* Fe2Co2Ni (space group R3m), -4.5% biaxial strain in the (0001) plane, other dimensions held: SevenNet-0 (machine-learned potential) energy difference ΔE with respect to the unstrained lattice -38.20 meV atom⁻¹, mean in-plane stress σ∥ (positive = tensile) 0.604 GPa
* SrCd2As2 (space group P-3m1), +1% uniaxial strain along [1-100]: PET-MAD-S 1.6 (machine-learned potential) energy difference ΔE with respect to the unstrained lattice 0.640 meV atom⁻¹, longitudinal stress in uniaxial tension (+) or compression (−) 0.800 GPa